{"compound": "bare C-type (bixbyite) In2O3(111)", "system": "etch step CH3F(g) → CH3 (on 1 O) + F (on 2 In) (CH3F breaking its C-F bond), supercell cross-section 1.78 nm²", "method": "r2SCAN+rVV10", "remark": "charges from the smooth valence density", "Bader charge of the reacting In atom at the transition state [e]": 1.97, "Bader charge of the reacting O atom at the transition state [e]": -1.15, "Bader charge of the reacting C atom at the transition state [e]": 0.08, "Bader charge of the reacting F atom at the transition state [e]": -0.70}